Simulation summary

compound, space group, functional, total magnetic moment per atom [μB/atom]
Mo2Se3S, P-6m2, r²SCAN+rVV10, 0.0